CeScSb2 in R-3m / r²SCAN / E_f -1.24 eV atom⁻¹
Fe3Co4Zn in Im-3m / r²SCAN / E_f -0.12 eV atom⁻¹
Nb3Sb4Te3 in Im-3m / r²SCAN / E_f -0.32 eV atom⁻¹
AgPd7O12 in P2/m / r2SCAN+U / E_f -0.55 eV atom⁻¹
Lu2FeIr5B2 in P4/mbm / r²SCAN / E_f -0.76 eV atom⁻¹
Co4Al5Si in C2/m / r²SCAN / E_f -0.38 eV atom⁻¹
SrPb2Hf2S7 in Cmc21 / r2SCANh / E_f -1.54 eV atom⁻¹
BeCdSi2As4 in I-4 / r2SCAN+rVV10 / E_f -0.20 eV atom⁻¹
orthorhombic tungsten monoboride / r²SCAN / E_f -0.36 eV atom⁻¹; vs observed: WB (α, tetragonal Bg α-MoB-type, I41/amd): formation enthalpy = -63 kJ/mol (298 K)
KBa2Pt8 in Cm, without spin polarization / r²SCAN / E_f -0.58 eV atom⁻¹
AgBeGaTe3 in Cm / r2SCAN+rVV10 / E_f -0.33 eV atom⁻¹
Ca7Cu8MgO16 in P-4m2 / HSE / E_f -1.80 eV atom⁻¹
Ba3Zr2Se2S5 in P42/mnm / r²SCAN / E_f -2.17 eV atom⁻¹
rhombohedral molybdenum disulfide / r2SCAN+rVV10 / E_f -1.00 eV atom⁻¹; vs observed: MoS2 (P63/mmc): formation enthalpy = -276.1 kJ/mol (single crystal, 298 K)
Rb2Th4SbO4(AsO4)5 in C2 / r²SCAN / E_f -2.41 eV atom⁻¹
Tl2CaTe2 in R-3m / rev-vdW-DF2 / E_f -0.81 eV atom⁻¹
Rh4Zr3Te4 in P-43m / r2SCAN+rVV10 / E_f -0.94 eV atom⁻¹
CdZn2BeTe4 in Pmc21 / r2SCAN+rVV10 / E_f -0.50 eV atom⁻¹
Na3Ba4SiO in I4/mcm / r2SCAN+rVV10 / E_f -0.72 eV atom⁻¹
Pd6B in C2 / r²SCAN / E_f -0.17 eV atom⁻¹
TiFeSb in F-43m / r²SCAN / E_f -0.35 eV atom⁻¹
Mn3In2Cl8 in P63/mmc / r2SCAN+rVV10 / E_f -1.43 eV atom⁻¹
KHg2I in Cmcm / r2SCAN+rVV10 / E_f -0.76 eV atom⁻¹
FePd8 in I4/mmm / r²SCAN / E_f -0.10 eV atom⁻¹
lead(II) oxide in P4/ncc / r²SCAN / E_f -1.22 eV atom⁻¹; vs observed: PbO (litharge, P4/nmm): formation enthalpy = -217.3 kJ/mol, or -1.126 eV/atom (298 K)
Cs2MgTe2 in P42/mnm / r2SCAN+rVV10 / E_f -1.03 eV atom⁻¹
Ir2Ga2Sn in P-4c2 / r²SCAN / E_f -0.37 eV atom⁻¹
Co16SbO3(TeO3)7F16 in Pm / r2SCAN+U / E_f -1.68 eV atom⁻¹
Ba2CuScO3Te in P4/nmm / r2SCAN+rVV10 / E_f -2.64 eV atom⁻¹
Sc3Hf6Co8 in I4/mmm / r²SCAN / E_f -0.36 eV atom⁻¹
Mo12C in P4/nmm / r²SCAN / E_f 0.00 eV atom⁻¹
KAl11O16(OH)2 in R-3m / r²SCAN / E_f -3.03 eV atom⁻¹